* MoRh3Zn2 [P4/mmm], (110) surface, 6.0 Å film: HSE06 calculated band gap 0.0 eV
* actinium thallium selenide AcTlSe₂ [R3̄m, #166], (101̄0) surface, 13.0 Å film: HSE06 calculated band gap 2.0 eV
* hafnium nickel phosphide HfNiP [Pnma, #62], (010) surface, 5.5 Å film: PBEsol+DMFT calculated band gap 0.0 eV
* FeC₆Sn₂N₆ [P3̄, #147], sheet, 1 layer: r2SCAN+D3(BJ) calculated band gap 4.2 eV
* CrIr₄ intermetallic, (110) film, about 8 Å thick ({210} on the underlying cubic axes): PBEsol+SOC calculated band gap 0.0 eV
* lithium strontium phosphide LiSrP [Pnma, #62]: GW (G0W0 from HSE06) calculated band gap 2.3 eV
* SnZnSeTe [P63mc]: r2SCAN-L calculated band gap 0.7 eV
* Rh₂Pd₇ intermetallic [P3̄1m, #162], (101̄0) surface, 8.2 Å film: HSE06 calculated band gap 0.0 eV
* ordered BiSbS₀.₅Te₂.₅ [P2/m, #10], sheet, 2 layers: GW (G0W0 from r2SCAN) calculated band gap 0.9 eV
* ScAu₄ intermetallic [I4/m, #87], (001) surface, 4.0 Å film: HSE06 calculated band gap 0.0 eV
* Mg₆AuBi₂ intermetallic [P6̄2m, #189], (101̄0) surface, 6.6 Å film: HSE06 calculated band gap 0.0 eV
* Sc₂AuGa₃ intermetallic [P3m1, #156], (112̄0) surface, 4.3 Å film: HSE06 calculated band gap 0.0 eV